First-principles data

vdW-DF-C09 gives monoclinic F6HgP6Zn2 (C2/m, #12) (remark: without LO-TO splitting) a top optical phonon of 533 cm-1. PET-OMat-S (machine-learned potential) predicts that orthorhombic Ti7W5 (Cmmm, #65) (remark: without LO-TO splitting) has a top optical phonon of 250 cm-1. PET-OMat-S (machine-learned potential) gives zinc-blende GeSn (remark: without LO-TO splitting) a top optical phonon of 221 cm-1. PET-OMat-S (machine-learned potential) predicts that hexagonal FeY (P63/mmc, #194) (remark: without LO-TO splitting) has a top optical phonon of 436 cm-1. rVV10 gives trigonal Pt2SSe5V (P3m1, #156) (remark: without LO-TO splitting) a top optical phonon of 295 cm-1. PET-OMat-S (machine-learned potential) predicts that tetragonal HfTa3W4 (P4/mmm, #123) (remark: without LO-TO splitting) has a top optical phonon of 182 cm-1. PET-OMat-S (machine-learned potential) gives rhombohedral Cr3GaRhV3 (R3, #146) (remark: without LO-TO splitting) a top optical phonon of 286 cm-1. PET-OMat-S (machine-learned potential) predicts that orthorhombic Al7CoTa2Ti2 (Imm2, #44) (remark: without LO-TO splitting) has a top optical phonon of 374 cm-1. MEAM (force field) gives Co7Ni2 (P-31m) (remark: without LO-TO splitting) a top optical phonon of 300 cm-1. rVV10 predicts that monoclinic LiOTl (C2/m, #12) (remark: without LO-TO splitting) has a top optical phonon of 519 cm-1. PBEsol gives orthorhombic AlGa2PSb2 (Imm2, #44) (remark: without LO-TO splitting) a top optical phonon of 382 cm-1. rVV10 predicts that monoclinic C28H32HgO9 (C2, #5) (remark: without LO-TO splitting) has a top optical phonon of 3437 cm-1. PBEsol predicts that trigonal Co2NiPd (P3m1, #156) (remark: without LO-TO splitting) has a top optical phonon of 312 cm-1. PET-OMat-S (machine-learned potential) gives tetragonal PdRhTaZn (I-4m2, #119) (remark: without LO-TO splitting) a top optical phonon of 205 cm-1. PBEsol gives tetragonal AlAu6Pd (I4/mmm, #139) (remark: without LO-TO splitting) a top optical phonon of 221 cm-1. MACE-MPA-0 (machine-learned potential) gives tetragonal Co3Fe4Ni (I4/mmm, #139) (remark: without LO-TO splitting) a top optical phonon of 255 cm-1. MACE-MPA-0 (machine-learned potential) predicts that monoclinic Ca2O8Si3 (C2/m, #12) (remark: without LO-TO splitting) has a top optical phonon of 775 cm-1. HSE06 predicts that rhombohedral CuTi2V3 (R-3m, #166) (remark: without LO-TO splitting) has a top optical phonon of 345 cm-1. Stillinger-Weber (force field) gives tetragonal CdHgS4Zn2 (I-42m, #121) (remark: without LO-TO splitting) a top optical phonon of 445 cm-1. AM05+U predicts that trigonal CuTe2Y (P-3m1, #164) (remark: without LO-TO splitting) has a top optical phonon of 191 cm-1. PBEsol predicts that NiAs-type TiSe (P63/mmc) (remark: without LO-TO splitting) has a top optical phonon of 273 cm-1. r2SCAN predicts that trigonal AlAs3GaIn (P3m1, #156) (remark: without LO-TO splitting) has a top optical phonon of 361 cm-1. HSE06 gives rhombohedral AgBaCu2 (R-3m, #166) (remark: without LO-TO splitting) a top optical phonon of 171 cm-1. SevenNet-l3i5 (machine-learned potential) gives monoclinic GePtV (P21/m, #11) (remark: doubtful: it relaxed to a cell whose proportions differ from the given one's by over 8%; without LO-TO splitting) a top optical phonon of 274 cm-1.